Simulation summary

Calculations on Mg substituting for Si at the C core of a 30° Shockley partial in SiC [F-43m, no. 216] (Burgers vector 1/6⟨112⟩, line along ⟨110⟩, glide plane (111), core structure: glide set, with its core atoms paired along the line, one defect per 12.3 Å of line) with dielectric-dependent r²SCAN hybrid on r²SCAN geometries (remark: the same calculation in r2SCAN missed its lab check in Si) yield a binding energy to the dislocation (positive if they attract, charge -1) of 1.48 eV.
Calculations on α-In2Se3-prototype monolayer GaInSe2Te (top to bottom Se-In-Te-Ga-Se) (the polar form is the one with its fourfold metal below, uniform polarization reversal at fixed lattice, at the transition state) with r²SCAN+rVV10 (remark: not checked against measurements; rough, as the gap is nearly or fully closed) yield a In-Te distance (In with 4 neighbors) of 2.71 Å.
Calculations on Ca incorporated on the Ga sublattice paired with Mn incorporated on the Ga sublattice in wurtzite GaN [P6_3mc, no. 186] (spin-polarized, total moment 4 μB at charge state -1 and 5 μB at charge state -2) with r2SCAN (remark: the pair isn't bound at some charges; such values missed their lab check) yield a relaxation energy (charge -1, from the geometry of charge -2) of 0.63 eV, a Huang Rhys factor (charge -1, from the geometry of charge -2) of 12, an effective phonon energy (charge -1, along the -1/-2 configuration coordinate) of 45 meV, a relaxation energy (charge -2, from the geometry of charge -1) of 0.65 eV, a Huang Rhys factor (charge -2, from the geometry of charge -1) of 13 and an effective phonon energy (charge -2, along the -1/-2 configuration coordinate) of 43 meV.
Calculations on the band of the O-H stretch of hydrogen-bonded OH bonded to Si (one mode per cell) at the reacting site after the step O-H* + MoCl5 → O-MoCl4* + HCl on α-cristobalite SiO2(101) with 4.9 single silanols per nm² (1.6 nm² cell) with r²SCAN+rVV10 (remark: such values missed their lab check in r2SCAN+rVV10; the product may have lower forms) yield a harmonic wavenumber of 3630 cm-1 and a harmonic wavenumber with D in place of H of 2645 cm-1.